Calculated properties

W(C6H6)2 adsorbed on Si-terminated tetragonal WSi2(112) was studied in detailed balance with unit sticking on optB88-vdW//rev-vdW-DF2 (remark: the same calculation in rev-vdW-DF2 missed its lab check on binding energies), where its log10 of the rate constant for desorption in s⁻¹ at 200 °C equals 4.2. Within r²SCAN-D4/SMD//B3LYP-D4 with no outer waters, the aqueous conversion of [Fe(C6H6O7)(H2O)3] (octahedral, quintet, ligand bound by 1 alcohol OH and 2 carboxyl O, protonated at carboxyl O and coordinated alcohol O) to [Fe(C6H6O7)(H2O)2] (trigonal bipyramidal, quintet, ligand bound by 1 alcohol OH and 2 carboxyl O, protonated at carboxyl O and coordinated alcohol O) (balanced by liquid water; ligand, in any protonation state: citrate) (remark: not checked against measurements) is found to have a standard Gibbs free energy change at 25 °C of 19.2 kJ mol⁻¹. Within one-shot HSE06 on r²SCAN+rVV10 orbitals and geometries, a free-standing (100) film of 6 cation layers cut from rutile (P42/mnm) TiO2 (2×2 cell, with 1 × (O replaced by 2 Cl) on each face per 54 Å² cell) (remark: not checked against measurements; these methods wrongly put other TiO2 phases below rutile) is found to have an excess energy over bulk rutile (P42/mnm) and free HCl and H₂O at 0 K of 169.3 meV per cation. A C atom (bonded to 3 H and Al; C-Al 1.97 Å) of intact adsorbed AlMe2Cl on pristine GaAs (110) facet (θ = 0.74 nm⁻²) was studied in r²SCAN ΔSCF on r²SCAN+rVV10 geometries (remark: its lab check passed, but had no case like this), where its EB(C 1s) (adsorbate-free surface E_vac = 0, calibrated to one experimental line) equals 288.17 eV. N-on-O substitution near the SiO₂/polar GaN interfaces (interface 2 between GaN (N face, (0001̄)) and amorphous SiO₂, 1.2 Å into the SiO₂, 2 Si nearest neighbours) was studied in r2SCAN meta-GGA (remark: one site in one model; shallow levels aren't counted; includes a wider rearrangement of the stack), where its energetically favoured charge state with EF at the top of the GaN valence band equals 2 e and its charge state with the lowest formation energy for EF at the CBM of GaN equals -1 e. Lead at the carbon position in Si₂CN₄ (space group Aea2) was studied in G₀W₀@r²SCAN + r²SCAN relaxation energies (remark: spin-orbit coupling matters here, and is left out; a charge may not be stable; an unsure finite-size correction; the carriers may be the host's own; the host's gap may be too narrow; not converged with the cell's size; not checked against measurements), where its (−2/−3) defect level above the top of the valence band equals 6.36 eV. Within r²SCAN+rVV10//rev-vdW-DF2, the reaction ScCp3(g) + 63/5 Al(CH3)2Cl(g) → Al3Sc(s) + 33/10 AlCp(g) + 63/10 Al(CH3)Cl2(g) + 3/2 H2(g) + 87/5 CH3(g) (remark: this method missed its lab check, putting depositions too far uphill) is found to have a ΔE_rxn (electronic) of 35.17 eV, a thermodynamic driving force as ΔG of reaction at 200 °C, each gas at 1 bar of 24.29 eV, a thermodynamic driving force as ΔG of reaction at 300 °C, each gas at 1 bar of 22.42 eV and a thermodynamic driving force as ΔG of reaction at 400 °C, each gas at 1 bar of 20.57 eV. SiFI* → SiF* + I* on Co/Si-terminated CoSi₂(110) was studied in RPBE//rev-vdW-DF2, where its reaction barrier measured from the adsorbed reactant equals 0.16 eV. an intermediate of the gas-phase oxidative addition Ru(Me-amd)2(CO) + HI → RuH(Me-amd)2I(CO) (singlet, with both the old and the new bonds; Me-amd: N,N'-dimethylacetamidinate) was studied in ωB97X-D3(BJ), where its ΔS with respect to the free reactants at 298 K and 1 bar equals -165.6 J/(mol K) and its total Hirshfeld charge of the reactant 1 fragment equals 0.24 e. Within HSE06 hybrid DFT, platinum at the aluminum position in alpha-Al₂O₃ (space group R3̄c) (M_tot = 1 μ_B at q = +2, M_tot = 0 μ_B at q = +1) (remark: such barriers missed their lab check, and real ones can be far lower) is found to have a classical hole capture barrier at charge +1 from the configuration coordinate diagram of 0.18 eV. A Zn atom (with a share of the trapped electrons; neighbours O at 1.95, 2.10 and 2.12 Å; nearest metal Zn at 2.51 Å; 2.79 Å from the defect) at interstitial H (charge -1; as a hydroxyl; nearest metals Zn at 2.4 Å, Zn at 2.4 Å, Zn at 2.5 Å, Ga at 2.6 Å and Zn at 2.8 Å) in amorphous Ga-Zn oxide (Ga:Zn = 1:5) was studied in HSE06 on r²SCAN geometries (remark: such values missed their lab check; a learned potential made the glass; metals trap two of the electrons, and in HSE06 such forms are almost never as stable as charge +1), where its C_Q (e²qQ/h) of ⁶⁷Zn equals 19.7 MHz and its asymmetry parameter η of the electric field gradient tensor equals 0.46. A free-standing [100] NW (diameter 0.48 nm) of AuAl₂ (space group Fm3̄m) (modeled as a periodic Al₄Au₂ cell of 6 atoms) was studied in r2SCAN meta-GGA, where its average bond length change upon relaxation from the ideal cut equals -1.8 % and its maximum internuclear distance across the wire equals 3.0 Å. Within HSE06 hybrid DFT, a defect pair of gallium at the hafnium position and carbon at the oxygen position in HfZrO₄ (space group Pc) (polar orthorhombic phase, Hf and Zr in alternate (001) planes, charge 0, spin 1/2, on the O site with 2 Hf and 1 Zr at a mean 2.11 Å, about C1 symmetry, nucleus: O with 1 C at 1.44 Å, 1 Hf at 2.11 Å and 2 Zr at 2.24 to 2.83 Å, 1.44 Å from the atom with the most spin) (remark: this charge is never the stable one) is found to have a smallest-magnitude principal value of the ¹⁷O hyperfine tensor of 5.15 MHz, a ¹⁷O A-tensor eigenvalue of intermediate magnitude of 7.41 MHz, an oxygen-17 hyperfine interaction tensor eigenvalue farthest from zero of -30.3 MHz and an A_iso^core(¹⁷O) of 8.59 MHz. Ir(211) (stepped surface) with H on one top-plane Ir site (including vacancy formation, with H sitting at the side of the vacancy) was studied in rev-vdW-DF2, where its z(H) − z(top atoms of clean surface) equals 0.35 Å, its H offset from the lattice site equals 1.73 Å, its H–Ir nearest-neighbour distance equals 1.80 Å, its H Bader charge equals -0.12 e and its maximum host-atom displacement equals 0.12 Å. Within DD-r²SCAN, interstitial C in monoclinic ZrO2 (space group P21/c) (net spin 1 μB at charge +1 and 0 μB at charge 0) (remark: one charge is never the lowest (negative U)) is found to have a mass-weighted displacement ΔQ between charge states +1 and 0 of 2.00 amu^½ Å and a peak atomic displacement for the +1/0 charge-state pair of 0.25 Å. the silyl-transfer reaction Ta(CH₃O)₅ + Si₂H₆ → Ta(CH₃O)₄(SiH₃) + SiH₃OCH₃ in the gas phase was studied in PW6B95-D3(BJ)//ωB97X-D3(BJ) (remark: not checked against measurements), where its enthalpy change of the reaction at 298 K equals 35.6 kJ mol⁻¹. the elementary step N(CH₃)₂* → CH₃NCH₂* + H* on the Al-terminated (001) surface of θ-phase CuAl₂ at a preadsorbed O coverage of 13.7 nm⁻² (surface cell area 1.46 nm²) was studied in RPBE//rev-vdW-DF2 (remark: the surface itself rearranges; the layer rearranges into a lower form than its reference; the layer has a lower arrangement that the search missed; the barrier may be too high, as the path starts above the reactants' lowest state; counts from the reactant's rearranged layer; the top may be too high, as its layer is in a higher form than the reactant's; may include a further rebuilding of the surface), where its reaction barrier measured from the adsorbed reactant equals 2.25 eV. Within r²SCAN ΔSCF on HSE06 geometries, a Si atom (bonded to 3 C at 1.83 to 1.88 Å and 1 N at 1.90 Å; bonded to the added N; 1.0 Å into the 4H-SiC from the interface at the Si face (0001) of 4H-SiC) at a C dangling bond (backed by three Si, a C adatom over a second-layer C) with N in place of the C (charge +2; 0.1 Å into the 4H-SiC from the interface at the Si face (0001) of 4H-SiC) in a stack of 4H-SiC slab with SiO₂-covered polar surfaces (remark: atoms' shifts narrowly missed their lab check; one small model of the interface; a final state kept from drawing electrons into an empty level; the frozen core made Si's shifts 12% too large in test molecules) is found to have a change in the same atom's Si 2p binding energy on introducing the defect of 2.17 eV. An O atom (bonded to 2 Ga and 1 Zn; 3.71 Å from the defect) at an O vacancy (charge +2; the missing O was bonded to 3 Ga and 1 Zn; nearest metals Ga at 2.1 Å, Ga at 2.3 Å, Ga at 2.3 Å, Zn at 2.4 Å and Ga at 3.0 Å) in a-In–Ga–Zn–O with cation ratio In:Ga:Zn = 1:3:2 was studied in r2SCAN meta-GGA (remark: not checked against measurements; a learned potential made the glass; without the cell's charged background, about 0.2 eV higher per unit of positive charge; with the core hole its sign may differ), where its initial-state ΔBE(O 1s) vs. the O mean in the defect-free film equals 0.17 eV and its initial-state O 1s core-level binding energy shift relative to the same atom in the defect-free structure equals 0.15 eV. An ordered monolayer of the phosphonic acid C6H6F9O3P (R-PO(OH)2 → RPO3H* + H*, R = 1H,1H,2H,2H-perfluorohexyl, H* on a surface anion) on HfO₂(001) (monoclinic, clean surface) (areal density 1.9 nm⁻², 1-molecule supercell) was studied in rev-vdW-DF2 (remark: not checked against measurements; the surface may rebuild to a lower form; protons moved, so the layer isn't quite the equation's product; includes a rearrangement of the surface), where its per-molecule reaction energy ΔEr (from the uncoated surface and gaseous reactant, ΔEr < 0 favorable) equals -4.72 eV and its ΔE_rxn per unit area (vs uncoated surface + gas, negative if exothermic) equals -8.9 eV/nm². the third intermediate in the aqueous oxidation of the Si-Si bond of SiF3-SiH3 (a cluster model of silicon) by HO2⁻ (3 further explicit waters, etchant at 1 mol/L, multistep oxidation; at this point: adduct) was studied in B3LYP-D4/C-PCM, where its new-bond length d(Si–O) equals 1.772 Å and its ∠(new bond, bond to LG) equals 88 deg. Within rev-vdW-DF2, CH₃C(CH₂)NH₂* → CH₂C(CH₂)NH₂* + H* on the Ni/Si-terminated NiSi(010) surface (lattice parameters b < a < c) (remark: this method missed its lab check; a much lower path may exist) is found to have a reaction barrier measured from the adsorbed reactant of 1.53 eV and an energy of the activated complex relative to the reactant in the gas phase of -0.88 eV. Ga-on-Si substitution near the Si₃N₄/polar Al₀.₂₅Ga₀.₇₅N interfaces (2.8 Å into the amorphous Si3N4 from interface 2, the N face, (000-1), of Al0.25Ga0.75N against Si3N4, at a site bonded to 4 N) was studied in TASK (remark: one site in one model; involves a charge at which the stack's own anions bond to each other; not converged with the cell's size; the same calculation in HSE06 missed its lab check), where its U_eff = E(q+1) + E(q−1) − 2E(q) at q = 0 equals -0.32 eV. Within RPBE//rev-vdW-DF2, the reaction Si3H8* → SiH3SiH2* + SiH3* on Si-terminated tetragonal MoSi2(112) precovered with 3.6 (Cp) per nm² (surface cell area 1.65 nm²) (remark: the barrier may be too high, as the path starts above the reactants' lowest state; the layer rearranges into a higher form than its reference, and a lower one may exist; the search may have missed a lower arrangement of the layer; the reactant is unbound in this method, so this means little) is found to have a reaction barrier measured from the adsorbed reactant of 2.56 eV.